Calculated properties

formula, space group, method, remark, "E_mix (ref. Ca2IrZn6 and Ba2IrZn6, both P-3m1) [meV atom⁻¹]"
BaCaIrZn6, P3m1, PBEsol, doubtful: the cell and its end members may not have kept one structure, 34.65